Relaxed structures from a DFT study of interstitial C near the interface of Al2O3 on 4H-SiC(0001)

They can include metastable forms and reference structures, such as a clean host or a free molecule. Learned potentials proposed many of the starting structures, and made any amorphous part.

A periodic cell (Al50C76H4O81Si75, charge -4), relaxed in r2SCAN:
286
Lattice="11.0974 0 0 -0.4268 11.0892 0 0.2194 0.2714 24.2736" pbc="T T T"
C 8.173 0.828 0.139
C 4.3 4.514 0.157
C 6.464 6.736 0.203
C 0.429 8.238 0.208
C 5.57 9.683 0.243
C 5.184 1.571 0.331
C 2.287 2.397 0.277
C 10.29 3.2 0.292
C 7.323 3.778 0.262
C 8.654 8.978 0.277
C 0.02 0.095 0.387
C 1.284 5.292 0.392
C 9.449 6.046 0.445
C 3.442 7.598 0.359
C 2.589 10.536 0.38
Si 0.442 1.856 0.551
Si 6.49 0.313 0.804
Si 8.618 2.565 0.814
Si 5.607 3.331 0.831
Si 4.744 6.248 0.756
Si 6.877 8.466 0.791
Si 2.653 4.111 0.939
Si 7.718 5.508 0.874
Si 1.693 7.071 0.858
Si 0.845 9.951 0.89
Si 8.999 10.738 0.883
Si 3.503 1.136 1
Si 9.906 7.76 0.977
Si 3.913 9.28 0.973
Si 10.692 4.808 1.081
C 4.737 6.285 2.722
C 6.905 8.492 2.737
C 6.467 0.357 2.751
C 0.511 1.882 2.77
C 8.605 2.569 2.755
C 5.603 3.326 2.764
C 2.623 4.079 2.822
C 7.729 5.531 2.789
C 1.757 7.029 2.788
C 3.896 9.273 2.848
C 0.913 9.973 2.807
C 9.014 10.718 2.795
C 3.477 1.13 2.852
C 10.723 4.813 2.918
C 9.879 7.766 2.852
Si 1.738 0.638 3.395
Si 9.91 1.367 3.369
Si 6.897 2.084 3.368
Si 3.909 2.854 3.431
Si 0.914 3.551 3.438
Si 9 4.29 3.425
Si 6.018 5.053 3.382
Si 3.046 5.809 3.4
Si 8.16 7.26 3.405
Si 5.187 8.006 3.371
Si 2.186 8.754 3.427
Si 10.298 9.5 3.422
Si 7.316 10.22 3.387
Si 4.343 10.981 3.432
Si 0.064 6.541 3.464
C 1.763 0.607 5.315
C 9.874 1.356 5.305
C 6.882 2.087 5.292
C 3.901 2.839 5.33
C 0.919 3.574 5.346
C 9.007 4.302 5.328
C 6.022 5.051 5.299
C 3.045 5.796 5.314
C 8.161 7.262 5.313
C 5.181 7.999 5.293
C 2.19 8.738 5.332
C 10.298 9.49 5.323
C 7.307 10.215 5.301
C 4.329 10.968 5.326
C 0.061 6.534 5.352
Si 6.462 0.362 5.919
Si 3.465 1.105 5.925
Si 0.484 1.839 5.926
Si 8.586 2.575 5.923
Si 5.612 3.326 5.921
Si 2.619 4.07 5.941
Si 10.726 4.798 5.941
Si 7.731 5.538 5.928
Si 4.75 6.281 5.926
Si 9.868 7.765 5.934
Si 6.882 8.494 5.923
Si 3.902 9.234 5.926
Si 0.91 9.975 5.932
Si 9.016 10.722 5.918
Si 1.767 7.018 5.952
C 6.454 0.355 7.808
C 3.467 1.098 7.816
C 0.484 1.829 7.826
C 8.576 2.575 7.826
C 5.612 3.325 7.819
C 2.619 4.059 7.838
C 10.719 4.79 7.836
C 7.735 5.538 7.822
C 4.748 6.276 7.826
C 1.763 7.002 7.847
C 9.866 7.756 7.819
C 6.877 8.489 7.818
C 3.898 9.229 7.829
C 0.91 9.957 7.824
C 9.014 10.711 7.815
Si 11.156 0.095 8.445
Si 8.151 0.842 8.439
Si 5.179 1.594 8.426
Si 2.193 2.329 8.447
Si 10.29 3.054 8.439
Si 8.582 8.983 8.447
Si 7.311 3.827 8.469
Si 4.329 4.549 8.456
Si 1.328 5.275 8.474
Si 9.441 6.036 8.457
Si 6.458 6.763 8.461
Si 3.47 7.505 8.467
Si 0.473 8.232 8.46
Si 5.607 9.722 8.461
Si 2.612 10.462 8.452
C 8.133 0.828 10.332
C 5.176 1.598 10.295
C 10.277 3.033 10.321
C 9.449 6.043 10.335
C 6.457 6.756 10.344
C 8.574 8.98 10.326
C 10.734 11.16 10.339
C 2.199 2.325 10.354
C 7.314 3.837 10.396
C 4.325 4.537 10.359
C 1.319 5.252 10.387
C 3.459 7.501 10.368
C 0.474 8.213 10.352
C 5.604 9.72 10.363
C 2.61 10.461 10.351
Si 3.484 1.095 10.937
Si 0.479 1.808 10.91
Si 8.566 2.544 10.901
Si 9.003 10.692 10.921
Si 6.421 0.36 10.973
Si 5.607 3.304 10.959
Si 2.619 4.044 10.959
Si 10.674 4.766 10.971
Si 7.768 5.59 11.046
Si 4.759 6.273 10.964
Si 1.746 6.977 10.972
Si 9.851 7.763 10.979
Si 6.873 8.474 11.006
Si 3.901 9.231 10.967
Si 0.916 9.919 10.983
H 0.512 1.773 12.384
H 4.735 6.244 12.454
O 6.236 0.489 12.616
O 3.61 1.154 12.601
O 8.462 2.437 12.554
O 5.567 3.175 12.628
O 2.751 4.015 12.636
O 10.515 4.665 12.552
O 1.79 6.929 12.618
O 9.727 7.912 12.63
O 6.898 8.341 12.602
O 3.874 9.356 12.593
O 0.92 9.707 12.622
O 9.062 10.736 12.554
O 7.927 5.768 12.666
Al 4.29 10.896 13.527
Al 3.937 2.805 13.587
Al 8.045 7.427 13.593
Al 6.898 2.247 13.684
Al 9.353 4.032 13.719
Al 1.947 8.43 13.739
Al 9.579 1.001 13.789
Al 10.114 9.381 13.766
Al 2.552 5.336 13.997
O 10.339 2.57 14.171
O 10.481 11.068 14.434
O 7.714 3.697 14.542
O 7.971 0.972 14.59
O 5.017 1.746 14.608
O 2.719 10.074 14.589
O 2.843 6.993 14.719
O 8.638 8.862 14.658
O 2.049 1.641 14.79
O 3.89 4.264 14.751
O 0.43 8.686 14.78
O 1.222 4.501 14.941
Al 1.119 10.999 14.855
Al 0.727 2.747 15.092
O 9.705 5.162 15.106
O 5.216 10.349 15.062
O 7.573 6.761 15.239
Al 7.821 5.063 15.73
Al 6.692 11.11 15.765
Al 0.103 5.464 15.969
Al 3.902 9.508 16.023
Al 4.724 1.333 16.311
Al 8.082 8.297 16.308
Al 4.412 4.294 16.445
Al 2.898 7.103 16.508
O 6.198 4.279 16.588
O 0.988 6.83 16.594
O 4.605 7.912 16.608
O 0.649 10.587 16.585
O 11.073 2.302 16.66
Al 0.357 8.548 16.652
O 6.408 1.343 16.808
O 2.355 8.812 16.826
O 7.352 9.96 16.891
O 3.555 10.998 17.009
O 9.683 8.432 17.131
O 4.016 2.697 17.194
O 3.205 5.417 17.202
O 8.662 4.873 17.368
Al 7.001 2.908 17.543
Al 0.317 0.833 17.557
O 0.248 4.649 17.562
Al 10.016 3.46 17.742
O 7.144 7.358 17.745
O 8.632 2.346 17.844
Al 1.997 10.363 17.837
O 1.939 0.993 18.302
Al 5.36 7.656 18.277
Al 1.805 5.06 18.352
Al 8.332 6.245 18.493
O 9.757 11.15 18.515
O 0.588 8.862 18.569
Al 3.259 2.083 18.717
Al 7.043 10.239 18.663
O 5.464 9.495 18.839
Al 9.878 8.87 19.014
O 6.393 3.328 19.131
O 3.688 7.589 19.053
O 2.267 3.498 19.163
O 10.531 2.656 19.305
Al 9.186 1.314 19.353
O 9.645 7.057 19.362
O 2.647 9.893 19.394
O 7.369 0.761 19.491
Al 2.019 8.115 19.476
O 4.603 1.178 19.583
O 5.464 6.18 19.575
O 1.531 6.276 19.564
O 8.131 9.252 19.558
Al 4.245 10.453 19.699
O 8.024 5.304 19.937
Al 0.921 2.885 20.196
Al 6.313 4.788 20.196
Al 6.079 2.067 20.343
Al 4.176 6.932 20.703
O 1.485 1.372 20.897
O 10.115 9.449 20.886
Al 9.349 6.239 20.967
O 9.568 0.832 21.087
O 5.024 3.344 21.18
O 0.701 4.249 21.235
O 2.486 7.846 21.233
Al 1.526 6.017 21.423
Al 8.387 9.184 21.367
O 4.298 10.107 21.403
O 3.378 5.529 21.55
Al 10.789 11.17 21.53
O 10.962 6.925 21.71
O 8.197 7.416 21.725
O 5.503 7.787 21.73
O 7.367 2.308 21.766
O 1.056 9.863 21.917
O 6.544 5.137 21.994
O 7.079 10.277 21.988
O 9.304 4.703 22.093
Al 2.739 9.449 22.151
Al 8.297 0.841 22.369
Al 4.115 4.179 22.46
Al 6.744 6.814 22.504
Al -0.108 8.59 22.463
Al 2.139 1.263 22.579
Al 7.735 3.933 22.575
Al 5.488 9.464 22.557
Al 10.896 4.202 22.768
O 2.914 2.825 23.039
O 9.32 9.275 23.119
O 1.213 5.344 23.245
O 2.892 11.079 23.18
C 0.401 0.982 23.25
O 3.732 8.524 23.317
H 5.322 1.816 23.511
H 9.751 6.338 23.632

A periodic cell (Al50C76H4O81Si75, charge -3, net moment 1 μB), relaxed in r2SCAN:
286
Lattice="11.0974 0 0 -0.4268 11.0892 0 0.2194 0.2714 24.2736" pbc="T T T"
C 4.247 4.416 0.057
C 8.142 0.773 0.151
C 10.313 3.07 0.245
C 6.432 6.686 0.199
C 0.376 8.182 0.242
C 5.544 9.638 0.246
C 5.119 1.507 0.332
C 2.134 2.209 0.328
C 7.294 3.721 0.253
C 3.398 7.546 0.331
C 8.626 8.91 0.288
C 11.073 0.081 0.412
C 1.264 5.226 0.363
C 9.417 5.977 0.44
C 2.538 10.495 0.383
Si 4.69 6.168 0.701
Si 6.431 0.266 0.82
Si 8.581 2.513 0.804
Si 5.555 3.273 0.79
Si 2.601 3.953 0.819
Si 6.826 8.405 0.809
Si 7.676 5.452 0.875
Si 1.668 6.998 0.861
Si 3.875 9.223 0.944
Si 0.87 9.834 0.938
Si 8.891 10.652 0.929
Si 3.421 1.097 1.018
Si 0.472 1.889 0.962
Si 10.676 4.74 1.049
Si 9.863 7.686 1.005
C 5.555 3.275 2.739
C 4.69 6.221 2.688
C 6.86 8.438 2.743
C 6.424 0.308 2.755
C 0.428 1.801 2.841
C 8.562 2.52 2.751
C 2.576 4.007 2.768
C 7.687 5.478 2.786
C 1.718 6.97 2.782
C 3.853 9.22 2.831
C 0.862 9.921 2.814
C 8.964 10.665 2.81
C 3.438 1.067 2.873
C 10.68 4.746 2.89
C 9.832 7.706 2.866
Si 1.721 0.567 3.441
Si 9.816 1.308 3.432
Si 6.843 2.042 3.367
Si 3.866 2.804 3.424
Si 8.955 4.242 3.429
Si 5.971 4.997 3.372
Si 3.007 5.733 3.374
Si 8.111 7.202 3.419
Si 5.136 7.942 3.363
Si 2.157 8.687 3.432
Si 10.248 9.435 3.446
Si 7.255 10.162 3.408
Si 4.302 10.924 3.442
Si 0.887 3.521 3.453
Si 0.025 6.481 3.462
C 1.724 0.559 5.33
C 9.827 1.307 5.329
C 6.844 2.043 5.29
C 3.866 2.793 5.325
C 0.883 3.521 5.341
C 8.972 4.255 5.327
C 5.986 5.004 5.29
C 3.01 5.741 5.298
C 0.025 6.481 5.345
C 8.122 7.215 5.319
C 5.141 7.947 5.287
C 2.153 8.692 5.326
C 10.26 9.444 5.331
C 7.268 10.167 5.309
C 4.295 10.917 5.332
Si 6.424 0.318 5.933
Si 3.438 1.062 5.936
Si 0.447 1.794 5.945
Si 8.54 2.535 5.942
Si 5.576 3.284 5.928
Si 2.591 4.023 5.946
Si 10.689 4.751 5.948
Si 7.691 5.492 5.936
Si 4.714 6.23 5.929
Si 1.736 6.965 5.949
Si 9.831 7.713 5.942
Si 6.84 8.444 5.936
Si 3.87 9.185 5.934
Si 0.876 9.923 5.947
Si 8.974 10.67 5.941
C 6.425 0.316 7.818
C 3.441 1.061 7.819
C 0.456 1.793 7.827
C 8.545 2.538 7.834
C 5.585 3.289 7.822
C 2.592 4.02 7.837
C 10.693 4.754 7.833
C 7.707 5.501 7.825
C 4.72 6.234 7.829
C 1.738 6.962 7.838
C 9.839 7.719 7.82
C 6.846 8.452 7.827
C 3.869 9.187 7.829
C 0.885 9.918 7.827
C 8.984 10.672 7.823
Si 5.155 1.561 8.44
Si 10.262 3.022 8.444
Si 10.703 11.148 8.448
Si 8.121 0.805 8.456
Si 2.168 2.293 8.456
Si 7.282 3.794 8.486
Si 4.304 4.509 8.471
Si 1.306 5.239 8.476
Si 9.414 6.001 8.463
Si 6.43 6.725 8.476
Si 3.444 7.466 8.474
Si 0.451 8.191 8.462
Si 8.555 8.947 8.459
Si 5.573 9.683 8.478
Si 2.591 10.424 8.458
C 8.113 0.801 10.344
C 5.157 1.571 10.303
C 10.261 3.013 10.318
C 9.435 6.022 10.334
C 0.464 8.182 10.349
C 8.559 8.958 10.334
C 2.595 10.432 10.35
C 10.716 11.136 10.328
C 2.177 2.294 10.357
C 7.298 3.816 10.405
C 4.306 4.502 10.374
C 1.306 5.224 10.38
C 6.439 6.729 10.36
C 3.439 7.468 10.372
C 5.569 9.685 10.384
Si 3.469 1.069 10.943
Si 0.457 1.783 10.907
Si 8.553 2.526 10.904
Si 8.992 10.674 10.934
Si 6.395 0.33 10.987
Si 5.595 3.273 10.999
Si 2.597 4.012 10.978
Si 10.666 4.749 10.965
Si 4.739 6.239 10.975
Si 1.732 6.944 10.985
Si 9.846 7.745 10.986
Si 6.857 8.453 11.015
Si 3.864 9.195 10.995
Si 0.9 9.898 10.963
Si 7.761 5.572 11.064
H 0.464 1.753 12.383
O 10.541 4.685 12.548
H 4.71 6.22 12.466
O 6.213 0.436 12.617
O 3.582 1.121 12.596
O 8.499 2.436 12.552
O 5.599 3.15 12.646
O 2.683 3.994 12.646
O 1.809 6.907 12.635
O 9.761 7.932 12.634
O 6.909 8.359 12.611
O 3.76 9.303 12.639
O 0.909 9.7 12.598
O 9.115 10.759 12.562
O 7.964 5.789 12.678
Al 8.11 7.508 13.586
Al 4.3 10.953 13.584
Al 6.927 2.326 13.674
Al 3.684 2.696 13.733
Al 9.384 4.136 13.748
Al 2.075 8.528 13.696
Al 10.218 9.471 13.746
Al 9.626 1.085 13.759
Al 2.55 5.417 13.957
O 10.346 2.664 14.226
O 10.57 11.187 14.41
O 8.013 1.031 14.544
O 7.75 3.761 14.534
O 4.964 1.713 14.624
O 8.734 8.943 14.645
O 2.8 10.226 14.631
O 2.138 1.81 14.683
O 3.835 4.284 14.739
O 2.907 7.082 14.7
O 0.552 8.86 14.81
O 1.214 4.607 14.938
Al 1.177 11.1 14.915
Al 0.764 2.851 15.079
O 9.703 5.302 15.116
O 5.315 10.378 15.078
O 7.583 6.882 15.214
Al 7.766 5.18 15.668
Al 6.778 11.19 15.751
Al 0.115 5.577 15.966
Al 4 9.589 16.05
Al 8.146 8.387 16.285
Al 4.891 1.432 16.369
Al 4.43 4.379 16.4
O 6.195 4.422 16.492
Al 2.941 7.186 16.484
O 1.034 6.932 16.569
O 4.658 7.978 16.616
O 0.167 2.348 16.682
Al 0.436 8.656 16.67
O 0.768 10.785 16.666
O 6.598 1.515 16.762
O 2.426 8.916 16.852
O 7.424 10.048 16.896
O 9.747 8.526 17.108
O 3.719 11.08 17.06
O 4.113 2.785 17.191
O 3.233 5.5 17.183
O 8.519 4.816 17.326
Al 7.281 3.168 17.459
O 0.256 4.765 17.575
O 7.203 7.429 17.722
Al 0.481 1 17.798
Al 10.265 3.405 17.81
Al 2.144 10.496 17.843
O 8.833 2.397 17.969
Al 1.857 5.124 18.345
Al 5.422 7.718 18.268
O 2.142 1.094 18.442
Al 8.334 6.253 18.453
O 0.623 8.904 18.58
Al 3.451 2.228 18.748
Al 7.094 10.31 18.655
O 9.931 11.134 18.663
O 5.522 9.565 18.88
O 6.545 3.402 19.014
Al 9.914 8.911 18.972
O 3.742 7.673 19.053
O 2.404 3.607 19.166
O 10.905 2.516 19.273
O 9.651 7.085 19.314
Al 9.336 1.331 19.422
Al 2.061 8.185 19.437
O 2.693 9.965 19.425
O 7.51 0.809 19.521
O 1.559 6.363 19.521
O 8.168 9.3 19.536
O 4.751 1.238 19.588
O 5.546 6.274 19.563
Al 4.297 10.52 19.739
O 8.078 5.317 19.915
Al 6.24 2.137 20.213
Al 6.346 4.824 20.152
Al 1.268 2.92 20.403
Al 4.224 7.017 20.668
Al 9.348 6.252 20.92
O 10.111 9.426 20.909
O 5.212 3.531 20.954
O 1.322 1.279 21.1
O 0.597 4.369 21.132
O 9.633 0.891 21.222
O 2.45 7.945 21.207
Al 8.367 9.18 21.326
Al 1.525 6.089 21.351
Al 10.815 11.074 21.417
O 3.386 5.661 21.474
O 4.286 10.186 21.46
O 10.94 6.925 21.706
O 8.198 7.434 21.694
O 5.509 7.844 21.749
O 7.369 2.318 21.77
O 2.82 2.981 21.847
O 6.587 5.199 21.981
O 7.076 10.282 21.976
O 9.27 4.732 22.121
Al 2.71 9.51 22.142
O 0.987 9.853 22.058
Al 4.068 4.182 22.162
Al 8.238 0.834 22.356
Al 6.752 6.845 22.495
Al 10.937 8.544 22.494
Al 7.701 3.957 22.562
Al 5.484 9.49 22.556
Al 2.233 1.59 22.718
Al 10.883 4.303 22.708
O 1.199 5.357 23.209
O 9.281 9.228 23.151
O 2.755 11.134 23.216
O 3.672 8.547 23.322
C 0.35 0.501 23.366
H 5.245 1.743 23.511
H 9.689 6.31 23.627

A periodic cell (Al50C76H4O81Si75, charge +2), relaxed in r2SCAN:
286
Lattice="11.0974 0 0 -0.4268 11.0892 0 0.2194 0.2714 24.2736" pbc="T T T"
C 8.052 0.882 0.143
C 0.44 8.193 0.116
C 7.298 3.817 0.205
C 4.298 4.527 0.182
C 6.491 6.755 0.195
C 8.741 9.065 0.231
C 5.562 9.697 0.221
C 5.141 1.596 0.341
C 10.234 3.077 0.348
C 1.275 5.248 0.316
C 3.449 7.601 0.327
C 2.611 10.572 0.266
C 2.254 2.425 0.415
C 9.43 6.065 0.379
Si 0.95 9.85 0.683
Si 6.408 0.324 0.846
Si 4.76 6.273 0.78
Si 1.711 7.034 0.822
Si 6.889 8.502 0.804
Si 8.462 2.562 0.902
Si 5.592 3.344 0.864
Si 7.711 5.53 0.89
Si 8.889 10.859 0.863
Si 3.486 1.146 1.031
Si 2.665 4.147 1.003
Si 10.674 4.846 0.989
Si 9.91 7.774 0.955
Si 3.927 9.277 0.971
Si 0.543 2.046 1.066
C 0.859 10.018 2.619
C 4.731 6.294 2.708
C 1.736 7.017 2.729
C 6.896 8.508 2.714
C 9.004 10.76 2.729
C 6.434 0.363 2.752
C 8.547 2.58 2.778
C 5.583 3.335 2.763
C 2.604 4.097 2.844
C 10.69 4.791 2.828
C 7.715 5.539 2.773
C 9.868 7.77 2.802
C 3.874 9.279 2.814
C 3.458 1.124 2.853
C 0.481 1.866 2.862
Si 1.754 0.603 3.422
Si 9.828 1.373 3.435
Si 6.845 2.087 3.415
Si 8.97 4.307 3.437
Si 6.005 5.061 3.4
Si 3.041 5.828 3.418
Si 0.041 6.536 3.433
Si 8.146 7.267 3.401
Si 5.174 8.011 3.377
Si 2.16 8.749 3.364
Si 10.276 9.506 3.371
Si 7.286 10.229 3.386
Si 3.895 2.86 3.456
Si 0.902 3.609 3.483
Si 4.324 10.975 3.455
C 1.744 0.596 5.297
C 9.851 1.357 5.306
C 6.858 2.084 5.299
C 3.884 2.836 5.326
C 0.897 3.571 5.338
C 8.993 4.301 5.313
C 6.008 5.052 5.289
C 3.032 5.803 5.301
C 0.042 6.521 5.305
C 8.146 7.264 5.286
C 5.165 8.004 5.272
C 2.157 8.747 5.263
C 10.287 9.497 5.263
C 7.299 10.219 5.275
C 4.312 10.964 5.32
Si 6.446 0.356 5.934
Si 3.455 1.101 5.939
Si 0.468 1.835 5.94
Si 8.56 2.58 5.942
Si 5.595 3.328 5.94
Si 7.715 5.542 5.931
Si 4.74 6.285 5.932
Si 1.745 7.019 5.933
Si 9.854 7.763 5.914
Si 6.867 8.493 5.921
Si 3.879 9.231 5.919
Si 0.889 9.966 5.926
Si 9.001 10.713 5.921
Si 2.609 4.073 5.951
Si 10.702 4.799 5.95
C 6.44 0.341 7.805
C 3.454 1.092 7.809
C 0.475 1.823 7.812
C 8.564 2.567 7.818
C 5.602 3.318 7.816
C 2.607 4.053 7.825
C 10.707 4.785 7.821
C 7.726 5.535 7.806
C 4.738 6.271 7.812
C 1.747 7 7.813
C 9.856 7.754 7.788
C 6.862 8.483 7.801
C 3.876 9.219 7.807
C 0.898 9.951 7.801
C 9.002 10.703 7.797
Si 8.136 0.832 8.443
Si 5.169 1.584 8.431
Si 10.278 3.048 8.438
Si 9.43 6.032 8.446
Si 0.463 8.225 8.446
Si 8.569 8.974 8.437
Si 2.6 10.455 8.449
Si 10.717 11.177 8.435
Si 2.184 2.322 8.45
Si 7.305 3.823 8.465
Si 4.32 4.545 8.451
Si 1.318 5.271 8.461
Si 6.448 6.756 8.458
Si 3.454 7.495 8.452
Si 5.587 9.706 8.46
C 8.119 0.813 10.335
C 5.17 1.584 10.297
C 10.269 3.02 10.31
C 4.322 4.525 10.342
C 9.447 6.032 10.316
C 6.453 6.741 10.337
C 3.445 7.48 10.344
C 0.471 8.204 10.334
C 8.565 8.968 10.309
C 2.603 10.455 10.348
C 10.723 11.153 10.316
C 2.192 2.313 10.353
C 7.319 3.827 10.376
C 1.316 5.238 10.363
C 5.58 9.693 10.363
Si 3.48 1.091 10.949
Si 0.469 1.797 10.905
Si 8.559 2.533 10.899
Si 5.617 3.298 10.926
Si 2.617 4.034 10.943
Si 8.996 10.68 10.904
Si 6.404 0.33 10.976
Si 10.676 4.755 10.953
Si 7.769 5.575 11.033
Si 4.753 6.259 10.952
Si 1.738 6.957 10.952
Si 9.848 7.751 10.951
Si 6.865 8.456 11.002
Si 3.873 9.199 10.951
Si 0.903 9.918 10.955
H 0.495 1.749 12.381
H 4.72 6.236 12.442
O 10.549 4.646 12.536
O 9.081 10.726 12.54
O 6.199 0.399 12.62
O 3.624 1.159 12.63
O 8.463 2.443 12.562
O 5.612 3.187 12.594
O 2.771 4.006 12.621
O 1.802 6.901 12.605
O 9.737 7.9 12.602
O 6.902 8.324 12.601
O 3.771 9.284 12.604
O 0.902 9.724 12.602
O 7.953 5.736 12.658
Al 4.034 2.865 13.538
Al 8.084 7.406 13.545
Al 4.253 10.852 13.482
Al 2.018 8.452 13.644
Al 6.898 2.286 13.719
Al 9.361 4.016 13.672
Al 10.137 9.408 13.674
Al 9.576 1.001 13.772
Al 2.553 5.337 13.94
O 10.337 2.563 14.187
O 10.455 11.061 14.453
O 7.971 0.979 14.601
O 5.138 1.873 14.617
O 7.723 3.706 14.572
O 8.684 8.87 14.616
O 2.735 10.078 14.619
O 3.939 4.308 14.713
O 2.882 7 14.69
O 0.476 8.726 14.727
O 2.032 1.562 14.917
Al 1.083 10.944 14.854
O 1.269 4.449 14.968
Al 0.724 2.693 15.101
O 9.739 5.157 15.058
O 7.626 6.766 15.237
O 5.138 10.472 15.18
Al 7.932 5.065 15.706
Al 6.729 11.121 15.783
Al 0.119 5.391 15.955
Al 3.822 9.523 16.057
Al 4.78 1.225 16.217
Al 8.162 8.307 16.21
Al 4.459 4.255 16.385
Al 2.838 7.044 16.44
Al 0.354 8.521 16.522
O 0.951 6.797 16.57
O 0.608 10.538 16.621
O 10.998 2.246 16.702
O 6.233 4.291 16.749
O 4.533 7.921 16.78
O 2.296 8.752 16.817
O 6.428 1.299 16.917
O 7.385 9.936 16.896
O 4.055 2.627 17.094
O 9.717 8.397 17.136
O 3.498 10.998 17.111
O 3.264 5.403 17.193
O 8.839 4.908 17.334
Al 0.258 0.767 17.573
O 0.325 4.587 17.607
Al 6.901 2.881 17.681
O 7.3 7.345 17.705
Al 10.044 3.429 17.784
Al 1.93 10.249 17.875
O 8.556 2.476 18.142
Al 5.643 7.713 18.139
Al 1.909 4.96 18.305
Al 8.611 6.335 18.348
O 1.858 0.863 18.479
Al 3.286 1.932 18.517
O 9.674 11.092 18.578
O 0.574 8.98 18.651
Al 7.136 10.247 18.668
O 5.57 9.396 18.853
Al 9.877 8.96 18.974
O 2.394 3.377 19.122
O 10.629 2.526 19.344
O 6.166 3.395 19.342
O 2.845 9.556 19.263
O 9.823 7.108 19.363
O 4.588 1.082 19.528
Al 9.219 1.322 19.485
O 1.805 6.3 19.474
O 5.258 6.441 19.489
O 7.39 0.717 19.625
Al 1.784 8.126 19.614
O 8.154 9.203 19.603
Al 4.324 10.378 19.597
O 8.067 5.469 19.802
Al 6.402 5.065 19.941
Al 1.058 2.749 20.134
Al 5.988 1.975 20.427
Al 9.446 6.245 20.898
O 10.168 9.456 20.924
O 0.812 4.239 21.041
Al 4.316 6.881 21.004
O 2.791 7.802 21.081
O 1.583 1.337 21.159
O 9.747 0.839 21.322
Al 1.63 5.868 21.337
O 4.408 10.114 21.344
Al 8.444 9.15 21.392
Al -0.085 11.037 21.543
O 4.519 2.564 21.624
O 3.485 5.396 21.573
O 0.054 6.897 21.593
O 8.306 7.346 21.747
O 1.208 9.676 21.728
O 7.309 2.293 21.762
O 6.447 5.075 21.798
O 5.648 7.78 21.786
O 9.35 4.645 22.009
O 7.151 10.258 22.012
Al 3.1 1.51 22.136
Al 2.891 9.418 22.082
Al 8.257 0.829 22.373
Al -0.051 8.509 22.423
Al 7.72 3.922 22.494
Al 6.849 6.747 22.533
Al 4.055 4.079 22.629
Al 10.992 4.085 22.552
Al 5.585 9.484 22.55
O 9.358 9.235 23.101
O 2.967 11.091 23.074
O 2.675 2.856 23.225
O 1.229 5.23 23.167
O 3.744 8.417 23.247
H 5.353 1.829 23.522
C 10.877 2.375 23.531
O 0.214 11.158 23.501
H 9.689 6.338 23.564
C 11.035 1.089 24.134
